Calculated properties

Q: What does anisotropic Eliashberg theory in r2SCAN give for Ba<sub>5</sub>YO<sub>6</sub> in #12?
A: The anisotropic Eliashberg T<sub>c</sub> (r2SCAN, with any spin-orbit correction) is 0.0 K.

Task: estimate the anisotropic Eliashberg theory in r2SCAN result for Ca2PdCu2 in Immm.
Answer: anisotropic Eliashberg T<sub>c</sub> (r2SCAN, with any spin-orbit correction) 0.0 K

Task: estimate the anisotropic Eliashberg theory in r2SCAN result for HoPdZn in P-62m.
Answer: anisotropic Eliashberg T<sub>c</sub> (r2SCAN, with any spin-orbit correction) 2.3 K

Q: What does anisotropic Eliashberg theory in r2SCAN give for La<sub>2</sub>Al<sub>2</sub>Ge<sub>3</sub> in #166 (spin-orbit: if heavy)?
A: The anisotropic Eliashberg T<sub>c</sub> (r2SCAN, with any spin-orbit correction) is 0.0 K.